First-principles data

Q: What does BEEF-vdW give for C2 Ge6 Si7 Sn1 (Imm2)?
A: The DOS within ~0.4 eV of EF is 0.182 states/eV per atom.

Q: What does DFT-r2SCAN give for the Cu2 In1 Pd3 (010) surface (Cmmm) (6.2 Å thick layer)?
A: The DOS within ~0.2 eV of EF is 0.309 states/eV per atom.

Q: What does DFT-HSE06 give for F1 Li1 Pb1 Te1 (P4/nmm)?
A: The mean atomic volume is 22 Å^3/atom.

Task: estimate the DFT-r2SCAN result for Nb1 Ni4 Rh2 W1 (Cmmm).
Answer: DOS within ~0.4 eV of EF 0.895 states/eV per atom and mixing energy relative to WRhNi₂ and NbRhNi₂ in the P4/mmm structure 7.410 meV atom⁻¹

Q: What does DFT-r2SCAN give for RaSr2F6 (I4/mmm)?
A: The conduction-band effective mass is 0.57 m_e.

Q: What does DFT-HSE06 give for the Cl6 Cs1 Sn1 Y1 (11-20) surface (P312) (10.8 Å thick layer)?
A: The ionisation energy is 7.0 eV.

Task: estimate the DFT-PBEsol result for Ta replacing Ti in Cu1 Mo1 Ti1 Zr1 (F-43m) (substitution level 1/8).
Answer: DOS within ~0.4 eV of EF 0.781 states/eV per atom

Q: What does r2SCAN+rVV10+SOC give for the Al1 Hf2 Si2 (100) surface (Immm) (3.8 Å thick layer) (remark: doubtful: the cells may differ in a second way, such as a distortion that only some of them made, so their differences needn't come from the stated change)?
A: The DOS within ~0.2 eV of EF is 0.649 states/eV per atom.

Task: estimate the DFT-PBEsol result for N replacing O (site 8 of 8) in Mg1 O16 W4 Zn3 (P2) (substitution level 1/32).
Answer: substitution energy E_sub 4.9 eV

Task: estimate the DFT-HSE06 result for the (11-20) surface of GaAl4P2As3 (R3m) (5.9 Å film).
Answer: electron affinity 4.9 eV

Q: What does DFT-HSE06 give for SrRu2O6 (P-31m) (remark: doubtful: a missing or small moment may come from starting with too little spin, or none)?
A: The formation enthalpy is -1.3 eV/atom.

Q: What does EAM (force field) give for the Ag5 Pt7 (100) surface (P2/m) (5.9 Å thick layer)?
A: The surface energy σ is 2.1 J/m².

Q: What does DFT (LDA) give for Ge1 Mn3 Nb2 (P6₃/mmc)?
A: The DOS within ~0.4 eV of EF is 1.176 states/eV per atom, the spin polarization around the Fermi energy is 41.59 % and the largest on-site spin moment is 1.014 μB.

Task: estimate the DFT-PBEsol result for a neutral Zr vacancy in a sheet of ZrF4 (40-atom cell).
Answer: electron affinity 9.4 eV

Q: What does DFT-r2SCAN give for Cu substituting for Pd in SrMgPdAg (R3m) (1 in 8)?
A: The DOS within ~0.4 eV of EF is 0.381 states/eV per atom.

Task: estimate the DFT-PBEsol result for In replacing Al in Al1 Ge1 Ni4 (Pmc2₁) (substitution level 1/4).
Answer: substitution energy E_sub 1.6 eV

Q: What does vdW-DF2 give for Bi replacing Ti (next to 6 N) in Al2 C1 N2 Ti5 (R-3m) (substitution level 1/20) (remark: doubtful: it includes the strain energy of another functional's geometry)?
A: The substitution energy E_sub is 9.3 eV.

Task: estimate the DFT-PBEsol result for Ca replacing Ba in Ba1 La1 Zn4 (P6/mmm) (25% Ca doping).
Answer: DOS within ~0.4 eV of EF 0.710 states/eV per atom

Task: estimate the HISS result for the (11-20) surface of hexagonal Gd2O3 (P-3m1) (7.4 Å film).
Answer: ionisation energy 5.5 eV

Task: estimate the DFT (LDA) result for the Ba5 S1 Se4 (100) surface (Immm) (9.2 Å thick layer).
Answer: electron affinity 2.4 eV

Q: What does DFT-r2SCAN give for the O4 Se1 Sr1 (100) surface (Cmcm) (11.2 Å thick layer)?
A: The surface energy σ is 0.3 J/m².

Q: What does DFT-PBEsol give for Ag1 Co1 (P3m1)?
A: The DOS within ~0.2 eV of EF is 0.579 states/eV per atom, the mean magnitude of the group velocity on the Fermi surface is 4.734 10⁵ m/s, the spin polarization around the Fermi energy is -47.56 % and the largest on-site spin moment is 1.776 μB.

Q: What does DD-RSH-CAM give for Ag1 La1 Mo2 O8 (I-4)?
A: The theoretical largest spacing between adjacent energy levels near the Fermi level is 5.470 eV and the theoretical gap between the highest occupied and lowest unoccupied levels is 5.470 eV.

Q: What does r2SCAN+D3(BJ) give for Nb4 S4 Se1 Te3 (Pm)?
A: The DOS within ~0.4 eV of EF is 0.744 states/eV per atom.

Q: What does optB86b-vdW give for Nb3 Rh1 (Pm-3n)?
A: The DOS within ~0.4 eV of EF is 0.939 states/eV per atom.

Task: estimate the DFT-r2SCAN result for the Ag4 Zn1 (110) surface (C2/m) (10.2 Å thick layer).
Answer: DOS within ~0.2 eV of EF 0.308 states/eV per atom

Q: What does SOGGA give for a neutral native Au interstitial in Au1 Sb1 Sr2 (P4/mmm) (32-site supercell)?
A: The DOS within ~0.4 eV of EF is 0.332 states/eV per atom.

Task: estimate the r2SCAN+SOC result for the La1 Pd1 Rh1 Si2 (100) surface (I-4m2) (6.2 Å thick layer).
Answer: DOS within ~0.2 eV of EF 0.638 states/eV per atom

Q: What does DFT-HSE06 give for CuAlSeTe (Cc)?
A: The theoretical electronic band gap is 2.2 eV.

Task: estimate the BEEF-vdW result for Ni replacing Pt (5-fold site) in Ga4 Pt3 Sr1 (P4/mmm) (16.7% Ni doping).
Answer: DOS within ~0.4 eV of EF 0.484 states/eV per atom

Task: estimate the DFT-PBEsol result for O2 S1 Se3 Sn4 Te2 (Pm) (remark: doubtful: it includes the strain energy of another functional's geometry).
Answer: mixing energy relative to Sn₄S₃Se₃Te₂ and Sn₄O₃Se₃Te₂ in the Pm structure 4.394 meV atom⁻¹

Q: What does DFT (LDA) give for the Ge1 Si3 (110) surface (I-42d) (d_slab = 3.9 Å, hydrogen termination)?
A: The electron affinity is 3.1 eV.